Calculated properties

compound; space group; functional; volume per atom [Å3/atom]
tetragonal TaMnPd6; P4/mmm, #123; r2SCAN; 15.0
cubic LiVPtZn; F-43m, #216; PET-OMat-S+D3(BJ) (machine-learned potential); 13.0
cubic PdTaF6; Fm-3m, #225; PET-MAD-S 1.6 (machine-learned potential); 20.0
triclinic Al2SSeTe; P1, #1; r2SCAN; 26.8